Simulation summary

1. Sn2CdBr6 in P-31m: revTPSS (remark: doubtful: it includes the strain energy of another functional's geometry) formation energy -0.88 eV/atom
2. ordered W$_{0.75}$Mo$_{0.25}$Mn$_{2}$ in P3m1, no. 156: r2SCAN (remark: doubtful: two programs disagree under PBEsol) reflectance at 589 nm 64.98 %, extinction coefficient at 589 nm 4.274, extinction coefficient at 193 nm 2.719
3. Pt$_{3}$Zn$_{3}$Rh$_{2}$ in C222, no. 21: LDA density of states within about 0.2 eV of the Fermi level 0.845 states/eV per atom
4. Al$_{6}$ScCa in P4/mmm, no. 123, +3% biaxial strain in the (001) plane: PBEsol volume 18.9 Å³/atom
5. VCrF$_{6}$ in R$\bar{3}$, no. 148: PET-OMat-S (machine-learned potential) bulk modulus 27 GPa
6. O1-NiO$_{2}$: rVV10 (remark: doubtful: it relaxed to a cell whose proportions differ from the given one's by over 8%) volume 10.0 Å³/atom
7. MgMoTiC in P6$_{3}$mc, no. 186: HSE06 volume 14.5 Å³/atom
8. Ta$_{2}$HgO$_{6}$ in P4$_{2}$/mnm, no. 136, -1.5% biaxial strain in the (001) plane: HSE06 computed band gap 3.81 eV
9. Cd$_{2}$Hg$_{2}$S$_{3}$Te in Cm, no. 8, on the lattice of Hg2Zn2S3Te: HSE06 (remark: doubtful: the cells may differ in a second way, such as a distortion that only some of them made, so their differences needn't come from the stated change) computed band gap 0.71 eV
10. GaTaO$_{2}$ in R$\bar{3}$m, no. 166: r2SCAN volume 12.9 Å³/atom
11. CdMgSSe in R3m, no. 160: HSE06 computed smallest direct gap 2.193 eV, hole mass (harmonic mean over directions) 0.471 m_e
12. La$_{2}$CI$_{2}$ in P$\bar{3}$m1, no. 164: rev-vdW-DF2 formation energy -1.13 eV/atom
13. C24H20O4 in P21/c: HISS computed smallest direct gap 0.999 eV
14. Sn$_{2}$ZrHfS$_{8}$ in C2/m, no. 12, +2.4% biaxial strain in the (001) plane, other dimensions held: PBEsol energy relative to the unstrained cell 7.236 meV/atom, mean in-plane stress, positive in tension 2.122 GPa
15. C$_{16}$H$_{24}$B$_{2}$P$_{2}$ in P$\bar{1}$, no. 2, at 2 GPa: mBEEF electron effective mass 2.37 m_e
16. Al$_{5}$GaP$_{4}$As$_{2}$ in Cm, no. 8, +1% biaxial strain in the (001) plane: LDA volume 21.0 Å³/atom
17. pyrite-type PbO$_{2}$ in Pa$\bar{3}$, no. 205: r²SCAN+SOC computed band gap 0.00 eV [measured: PbO2 (β, P42/mnm): optical gap 1.7 eV]
18. NiHfSi$_{2}$ in Cmcm, no. 63: r²SCAN+rVV10 formation energy -0.69 eV/atom
19. Ru$_{3}$Nb$_{3}$Ge$_{2}$Si in P31m, no. 157: PET-OMat-S (machine-learned potential) elastic constant C44 90.39 GPa, Poisson's ratio (Hill average) 0.313, longitudinal speed of sound in a polycrystal 5.810 km/s, transverse speed of sound in a polycrystal 3.030 km/s, elastic Debye temperature 405.4 K
20. PdScNS in P4/mmm, no. 123: r2SCAN density of states within about 0.2 eV of the Fermi level 0.249 states/eV per atom, mean Fermi velocity 8.750 10⁵ m/s
21. AlZn$_{4}$Cu$_{5}$ in P4/mmm, no. 123: PET-OMAD-S (machine-learned potential) lowest optical phonon at the zone centre (negative if imaginary) 70.63 cm⁻¹
22. Co$_{4}$La$_{2}$SiGeN$_{2}$ in Amm2, no. 38, no spin: PBEsol volume 13.8 Å³/atom
23. WHfO$_{5}$ in C2/m, no. 12, Cm order with 71% unlike pairs: LAK (remark: doubtful: it includes the strain energy of another functional's geometry) formation energy -2.99 eV/atom
24. AlGa$_{6}$As$_{6}$Sb in R3m, no. 160, -3% biaxial strain in the (11-20) plane: PET-OMat-S+D3(BJ) (machine-learned potential) volume 22.8 Å³/atom